{"formula": "MgCd2Zn2HgO6", "sg": "Cm", "xc": "PBE+D4", "remark": "doubtful: it includes the strain energy of another functional's geometry", "formation energy [eV per atom]": -1.32}